tetragonal GeO₂, applied [100]–[001] shear of +4.5%
functional: PBEsol
avg. NN distance rNN: 1.863 angstrom
minimum distance from O to its nearest neighbors: 1.863 angstrom
maximum first-shell O–neighbour separation r_max: 1.916 angstrom

WSeS (Cm, monoclinic), under biaxial strain of +2% in the (001) plane, other dimensions fixed
functional: PBE+D3(BJ)
avg. NN distance rNN: 2.462 angstrom
minimum distance from S to its nearest neighbors: 2.415 angstrom
maximum first-shell S–neighbour separation r_max: 2.424 angstrom

SnSTe (P3m1, trigonal), ε = +3% along [0001], all other strain components zero
functional: r2SCAN+D3(BJ)
avg. NN distance rNN: 2.750 angstrom
minimum distance from S to its nearest neighbors: 2.633 angstrom
maximum first-shell S–neighbour separation r_max: 2.653 angstrom

PbO (lead oxide), nanosheet, under an in-plane biaxial strain of +3%
functional: PBE
avg. NN distance rNN: 2.380 angstrom
vertical distance between the top and bottom atoms: 2.296 angstrom
minimum distance from Pb to its nearest neighbors: 2.380 angstrom
maximum first-shell Pb–neighbour separation r_max: 2.380 angstrom

ZrTiNbN₃ (zirconium titanium niobium nitride) (Imm2, orthorhombic), under biaxial strain of +1.6% in the (001) plane, other dimensions fixed
functional: PBE
avg. NN distance rNN: 2.200 angstrom
minimum distance from N to its nearest neighbors: 2.155 angstrom
maximum first-shell N–neighbour separation r_max: 2.294 angstrom

ZnIn₂O₄ (zinc indium oxide) (Fd3̄m, cubic), at the lattice parameters of ZnGa₂O₄
functional: PBE
avg. NN distance rNN: 1.939 angstrom
average distance from the In site to its 6 nearest neighbors: 2.090 angstrom

ordered Zr₀.₅Hf₀.₅O₂ (P4/mmm, tetragonal), at the lattice parameters of ZrTiO₄
functional: PBE
avg. NN distance rNN: 2.156 angstrom
average distance from the Hf site to its 8 nearest neighbors: 2.155 angstrom

Ta2VC3 (P-6), on the lattice of Ta2VN3
functional: PBEsol
avg. NN distance rNN: 2.064 angstrom
average distance from the C site to its 5 nearest neighbors: 2.090 angstrom

Ta2Nb4AsP5 (Imm2), +3% uniaxial strain along [001], other dimensions held
functional: r2SCAN
avg. NN distance rNN: 2.565 angstrom
minimum distance from Ta to its nearest neighbors: 2.547 angstrom
maximum first-shell Ta–neighbour separation r_max: 2.611 angstrom

Hf₂TiS₆ (hafnium titanium sulfide), nanosheet, under an in-plane biaxial strain of +1.5%
functional: PBEsol
avg. NN distance rNN: 2.478 angstrom
vertical distance between the top and bottom atoms: 2.904 angstrom
minimum distance from Ti to its nearest neighbors: 2.431 angstrom
maximum first-shell Ti–neighbour separation r_max: 2.454 angstrom

In2Al4N3Sb3 (P3m1), on the lattice of Ga2Al4N3Sb3
functional: r2SCAN+rVV10
avg. NN distance rNN: 2.233 angstrom
average distance from the In site to its first coordination shell: 2.157 angstrom

ordered Hf₀.₇₅Zr₀.₂₅O₂ (Amm2, orthorhombic), applied [010]–[100] shear of +3.38%
functional: PBE
avg. NN distance rNN: 2.065 angstrom
minimum distance from O to its nearest neighbors: 2.061 angstrom
maximum first-shell O–neighbour separation r_max: 2.078 angstrom